{"compound": "rhombohedral ScIn₃O₆", "space_group": "R3", "method": "DFT-PBE", "polycrystalline transverse sound velocity [km/s]": 3.178, "θ_D from elastic constants [K]": 451.8}
{"compound": "SiGe7", "space_group": "P-43m", "method": "PET-OMAD-S (machine-learned potential)", "polycrystalline transverse sound velocity [km/s]": 2.863, "θ_D from elastic constants [K]": 335.8}